Simulation summary

Q: What does r2SCAN+rVV10 give for C14H16CdN2O6S (space group C2/c)?
A: The nearest-neighbour H–O distance is 0.98 Å, the nearest-neighbour H–C distance is 1.08 Å, the nearest-neighbour N–C distance is 1.33 Å, the NN C–C separation is 1.36 Å, the nearest-neighbour O–S distance is 1.48 Å and the nearest-neighbour Cd–O distance is 2.30 Å.

Q: What does r²SCAN give for Y2Sc3Si4 (space group P2_1/c, monoclinic)?
A: The NN Si–Si separation is 2.53 Å, the nearest-neighbour Sc–Si distance is 2.72 Å and the nearest-neighbour Y–Si distance is 2.93 Å.

Q: What does r2SCAN+rVV10 give for KZr4S8 (space group R-3m, rhombohedral)?
A: The nearest-neighbour Zr–S distance is 2.57 Å and the nearest-neighbour K–S distance is 3.16 Å.

Q: What does r2SCAN+rVV10 give for Ca3Sb4 (space group Cmcm, orthorhombic)?
A: The NN Sb–Sb separation is 3.06 Å and the nearest-neighbour Ca–Sb distance is 3.16 Å.

Q: What does r²SCAN give for Ta2NbMoB4 (space group Amm2, orthorhombic)?
A: The NN B–B separation is 1.87 Å, the nearest-neighbour Mo–B distance is 2.37 Å, the nearest-neighbour Ta–B distance is 2.37 Å and the nearest-neighbour Nb–B distance is 2.39 Å.

Q: What does r2SCAN+U give for Cr2GeO4F2 (space group Pnma, orthorhombic)?
A: The nearest-neighbour Ge–O distance is 1.76 Å and the nearest-neighbour Cr–F distance is 1.92 Å.

Q: What does r²SCAN give for Pr6Fe13Ge (space group I4/mcm)?
A: The NN Fe–Fe separation is 2.43 Å, the nearest-neighbour Pr–Fe distance is 3.06 Å and the nearest-neighbour Pr–Ge distance is 3.26 Å.

Task: estimate the r²SCAN result for MnCo4Al5 (space group P4/mmm, tetragonal).
Answer: nearest-neighbour Co–Al distance 2.43 Å and nearest-neighbour Mn–Al distance 2.60 Å

Task: estimate the r²SCAN result for ZrNi2Ge2 (space group P4/nmm).
Answer: nearest-neighbour Ni–Ge distance 2.27 Å and nearest-neighbour Zr–Ge distance 2.90 Å

Task: estimate the r²SCAN result for RbCoPu2S4 (space group Cmcm).
Answer: nearest-neighbour Co–S distance 2.32 Å, nearest-neighbour Pu–S distance 2.77 Å and nearest-neighbour Rb–S distance 3.30 Å

Task: estimate the r²SCAN result for K2Cr4O13 (space group Pc, monoclinic).
Answer: nearest-neighbour Cr–O distance 1.57 Å and nearest-neighbour K–O distance 2.75 Å

Task: estimate the r²SCAN result for LiCe4Ge4 (space group Pnma, orthorhombic).
Answer: NN Ge–Ge separation 2.54 Å, nearest-neighbour Li–Ge distance 2.80 Å and nearest-neighbour Ce–Ge distance 3.02 Å

Q: What does r²SCAN give for GaZr6N4 (space group Cmcm, orthorhombic)?
A: The nearest-neighbour Zr–N distance is 2.21 Å and the nearest-neighbour Ga–Zr distance is 2.70 Å.

Task: estimate the r²SCAN result for HfTi2Pd (space group P4mm, tetragonal).
Answer: nearest-neighbour Ti–Pd distance 2.75 Å, NN Ti–Ti separation 2.81 Å and nearest-neighbour Hf–Pd distance 2.86 Å

Q: What does r²SCAN give for Ca2Pd5Ge2 (space group P4/mmm, tetragonal)?
A: The nearest-neighbour Pd–Ge distance is 2.44 Å, the nearest-neighbour Ca–Pd distance is 2.93 Å, the NN Pd–Pd separation is 2.93 Å and the nearest-neighbour Ca–Ge distance is 3.25 Å.

Q: What does r²SCAN give for InS2BrO8 (space group C2/m, monoclinic)?
A: The nearest-neighbour S–O distance is 1.46 Å, the nearest-neighbour Br–O distance is 2.06 Å and the nearest-neighbour In–O distance is 2.11 Å.